HSE06 ΔSCF on r2SCAN+rVV10 geometries gives a surface Hf atom (bonded to 6 O, and to N of the adsorbate; 1.8 Å below the adsorbate-free surface's top heavy atom; one of 2 alike) beside the adsorbed product of the step O-Hf(NMe2)3* + O3 → O-Hf(NMe2)2(NMeCH2-OOOH)* (earlier: Hf(NMe2)4 binds at O-H and loses NMe2 as HNMe2) on hydroxylated monoclinic HfO2(-111), with 2.3 terminal OH and 2.3 bridging OH per nm² (coverage 0.76 per nm²) (remark: its lab check passed, but had no case like this; the product may have lower forms; less sure for a transition metal in a compound) a Hf 4f7/2 chemical shift referenced to the substrate's own Hf 4f7/2 line of 0.07 eV.